Computed values

cubic V$_{2}$MnOs (space group Fm-3m, cubic)
functional: Meep, on r2SCAN
wire-grid extinction ratio at 365 nm: 43.8 dB
wire-grid transmittance at 365 nm: 62 %

trigonal Cs$_{2}$Au$_{6}$Br (space group P-3, trigonal), wavelength: 633, thickness: 10
functional: r2SCAN
least plasma energy over polarisations: 0.32 eV
ratio of the second-greatest to the greatest of the three principal plasma energies: 1
width of the clear window above the lowest plasmon: 0.00 eV
reflectance at 633 nm: 47 %
plasmonic quality −ε1/ε2 at 633 nm: 0.18
lightness L*: 71

rhombohedral ZrTaN$_{3}$ (space group R-3, rhombohedral)
functional: HSE06+D3
theoretical band gap: 2.6 eV

BiRhSe (space group P213), temperature: 600, carriers: electrons, doping: 19
functional: AMSET, without screening, in r2SCAN with spin-orbit coupling
Seebeck coefficient with 10¹⁹ electrons per cm³ at 600 K by AMSET: -140 μV/K